Computed values

crystal & symmetry & system & functional & remark & result \\
\hline
ordered Hg0.4Zn0.6S0.4Se0.6 & R3m & - & HSE06 & - & conduction-band effective mass 0.10 m_e \\
ordered CaTiSn0.5Si0.5O5 & C2 & +0.75% isotropic strain within the (010) plane & HSE06 & without LO-TO splitting & highest-frequency Γ mode without LO–TO splitting 938 cm⁻¹ \\
AlLi2BSe4 & I-4 & - & HSE06 & - & lowest optical-branch frequency at the BZ center (negative for an imaginary mode) 84.64 cm⁻¹ \\
ordered Hf0.5Ti0.5MoN & Pm & constrained to the HfZr2TiN2 lattice & r²SCAN & doubtful & room-temperature resistivity 125.3 micro-ohm cm \\
InNaK2Br4 & P2/m & - & r²SCAN & - & lowest optical-branch frequency at the BZ center (negative for an imaginary mode) 34.23 cm⁻¹ \\
AuAgIr2Lu4C2 & I4/mmm & shear strain of +2.25% between the [100] and [001] directions & PBEsol & - & DOS within ~0.2 eV of EF 0.275 states/eV per atom; total energy per atom referenced to zero strain 1.346 meV atom⁻¹; σ_shear 1.095 GPa \\
SnIn2AgAu2 & P-4m2 & (001) biaxial strain, ε∥ = -2.25%, ε⊥ = 0 & HSE06 & doubtful & total energy per atom referenced to zero strain 13.48 meV atom⁻¹ \\
Ag7Cu & Fm-3m & - & SG4 & - & theoretical bandgap 0.00 eV \\
ordered W0.5Mo0.5Si0.5Ge1.5 & Cm & - & r²SCAN & - & DOS within ~0.2 eV of EF 0.137 states/eV per atom; directionally averaged bare plasma frequency 2.433 eV; ρ × λ (directional average) 49.97 10⁻¹⁶ Ω m² \\
Au2CaO4 & I41/a & - & HISS+SOC & - & theoretical bandgap 4.22 eV \\
Rb2ZnGeSe4 & I-42m & -1% biaxial strain in the (100) plane & PBEsol & - & total energy per atom referenced to zero strain 1.084 meV atom⁻¹; avg. in-plane stress (+ = tension) -0.644 GPa \\
Cu2CrS4 & I-42m & at 2 GPa & HISS & - & theoretical bandgap 1.48 eV \\
W2SO5 & P4mm & +1% isotropic strain within the (110) plane & PBEsol & doubtful: it relaxed to a cell whose proportions differ from the given one's by over 8% & lowest optical-branch frequency at the BZ center (negative for an imaginary mode) -64.77 cm⁻¹ \\
TiCoAl & I4mm & - & r²SCAN+rVV10 & - & product of resistivity and electron mean free path in the ab plane 12.38 10⁻¹⁶ Ω m²; out-of-plane (c-axis) ρλ product 14.44 10⁻¹⁶ Ω m² \\
Al6P4AsSb & P3m1 & - & PET-OMAD-S (machine-learned potential) & - & VRH shear modulus G 31.78 GPa; Young's modulus E in the Hill approximation 83.20 GPa; single-crystal elastic constant C11 119.0 GPa; single-crystal elastic constant C12 54.64 GPa; single-crystal elastic constant C13 40.93 GPa; single-crystal elastic constant C33 143.2 GPa \\
vanadium digermanide & I4/mmm & - & rSCAN & doubtful: it includes the strain energy of another functional's geometry & ΔEf -0.09 eV/atom \\